Calculated properties

At the r2SCAN level, orthorhombic LaCdSi [Cmcm] shows a lattice constant a of 4.445 Å, a lattice constant b of 7.706 Å, a lattice constant c of 8.799 Å, a density of 6.158 g/cm³, a mean distance to the nearest neighbour of 2.838 Å and a mean distance from La to its 12 nearest neighbours of 3.381 Å. According to rVV10, MgThBr6 [P-31m] has an elastic constant C33 of 61.48 GPa, an elastic constant C44 of 1.19 GPa, a highest zone-centre vibration of the computed cell of 285.9 cm⁻¹ and a Poisson's ratio (Hill average) of 0.333. At the r2SCAN level, GeSi2 [I41/amd] (+2% uniaxial strain along [100]) shows an energy relative to the unstrained cell of 4.124 meV/atom and a uniaxial stress, positive in tension of 3.215 GPa. According to PBEsol+DMFT, rhombohedral VRh$_3$ [R$\bar{3}$m] has a largest lasting moment of a d shell in the paramagnet of 0.148 μB, a largest instantaneous moment of a d shell of 1.857 μB and a mass enhancement of the quasiparticles of 1.200. At the r2SCAN level, NiAs-type NbS [P6$_3$/mmc] (under uniaxial strain of +2% in the [1$\bar{1}$00] direction, other dimensions fixed) (remark: without LO-TO splitting) shows a highest zone-center phonon of 366 cm⁻¹. At the r2SCAN level, orthorhombic LaYMo$_2$N$_6$ [Amm2] shows a static dielectric constant of 25.5. At the r2SCAN level, tetragonal PdAg$_8$ [I4/mmm] shows a density of 10.55 g/cm³ and a mean distance to the nearest neighbour of 2.868 Å. According to PBEsol, hexagonal TiAgAl [P6$_3$/mmc] (remark: without LO-TO splitting) has a highest zone-center phonon of 312 cm⁻¹. At the r²SCAN+D3(BJ) level, monoclinic P [P2/m] (+1% strain applied along the [010] axis) shows a longest distance from P to its first shell of neighbours of 2.247 Å and a mean transverse strain of -0.401 %. According to MACE-MPA-0 (machine-learned potential), Zr3N [R-3c] (remark: without LO-TO splitting) has a highest zone-center phonon of 471 cm⁻¹. At the vdW-DF2 level, tetragonal YTeI [P4/nmm] (remark: without LO-TO splitting) shows a highest zone-center phonon of 159 cm⁻¹. At the HSE06 level, rhombohedral LiCa$_2$AgBr$_6$ [R3] (+4.5% strain applied along the [1$\bar{1}$00] axis) shows a lattice constant c of 19.45 Å, a density of 3.765 g/cm³, a mean distance to the nearest neighbour of 2.785 Å, a shortest distance from Br to its first shell of neighbours of 2.661 Å, a longest distance from Br to its first shell of neighbours of 3.200 Å and a mean transverse strain of -1.528 %.